Calculated properties

bixbyite indium(III) oxide (space group No. 206), Be$_{In}$, on the In site with 6 O neighbours at a mean 2.19 Å, net spin 1 μB at charge 0 and 0 μB at charge -1
functional: DD-r²SCAN
remark: the same atoms are lower as another defect; the host also self-traps holes; such barriers missed their lab check, and real ones can be far lower
E$_b$ (Marcus), hole capture, q = -1: 0.07 eV